the static χ⁽²⁾, static, by perturbation theory predicts that O9 Sr3 Ta2 Zn1 (P-3m1, #164) has a zero-frequency NLO coefficient d for co-polarized fields, maximized over direction of 0.00 pm/V and a static powder SHG coefficient of 0.00 pm/V.
r2SCAN, static, by perturbation theory predicts that Al1 K1 O4 Ti1 (P6_3, #173) has a zero-frequency NLO coefficient d for co-polarized fields, maximized over direction of 4.42 pm/V and a static powder SHG coefficient of 2.28 pm/V.